Formula & Symmetry & Theory & ΔE_f [eV atom⁻¹] & observed \\
\hline
Fe2NaRbO4 & C222_1 & PBE & -1.48 & - \\
Sb2O5 & C2/c & r2SCANh & -1.41 & formation enthalpy -971.9 kJ/mol, or -1.439 eV/atom (298 K) \\